DFT results

Q: What does DD-r2SCANH with spin-orbit coupling give for Cd₃O(OH)₄ [P3̄m1, No. 164]?
A: The Eg^dir − Eg (DD-r2SCANH) is 0.00 eV.

Q: What does DD-r2SCANH with spin-orbit coupling give for RbLuO₂ [R3̄m, No. 166]?
A: The Eg^dir − Eg (DD-r2SCANH) is 0.22 eV.

Task: estimate the DD-r2SCANH result for ScAlCO [P63mc].
Answer: Eg^dir − Eg (DD-r2SCANH) 1.27 eV

Q: What does DD-r2SCANH with spin-orbit coupling give for LiIrS2 [Fd-3m]?
A: The Eg^dir − Eg (DD-r2SCANH) is 0.00 eV.

Task: estimate the DD-r2SCANH with spin-orbit coupling result for KCu₂GaS₃ [Ama2, No. 40].
Answer: Eg^dir − Eg (DD-r2SCANH) 0.00 eV

Task: estimate the DD-r2SCANH with spin-orbit coupling result for half-Heusler ScPtSb.
Answer: Eg^dir − Eg (DD-r2SCANH) 0.40 eV

Q: What does DD-r2SCANH with spin-orbit coupling give for Tl₄HSCl₃ [R3m, No. 160]?
A: The Eg^dir − Eg (DD-r2SCANH) is 0.04 eV.

Q: What does DD-r2SCANH with spin-orbit coupling give for RbOH [Cmc2₁, No. 36]?
A: The Eg^dir − Eg (DD-r2SCANH) is 0.00 eV.

Task: estimate the DD-r2SCANH with spin-orbit coupling result for Cd₂PI [P4̄2c, No. 112].
Answer: Eg^dir − Eg (DD-r2SCANH) 0.00 eV

Task: estimate the DD-r2SCANH with spin-orbit coupling result for Au₃TaTe₄ [P4̄3m, No. 215].
Answer: Eg^dir − Eg (DD-r2SCANH) 0.22 eV

Task: estimate the DD-r2SCANH with spin-orbit coupling result for Cs₂KSbCl₆ [Fm3̄m, No. 225].
Answer: Eg^dir − Eg (DD-r2SCANH) 0.00 eV

Task: estimate the DD-r2SCANH with spin-orbit coupling result for spinel MgRh₂O₄.
Answer: Eg^dir − Eg (DD-r2SCANH) 0.00 eV

Q: What does DD-r2SCANH with spin-orbit coupling give for CdSiSe₂S [C222₁, No. 20]?
A: The Eg^dir − Eg (DD-r2SCANH) is 0.02 eV.

Q: What does DD-r2SCANH with spin-orbit coupling give for NaAlSeS [Cc]?
A: The Eg^dir − Eg (DD-r2SCANH) is 0.03 eV.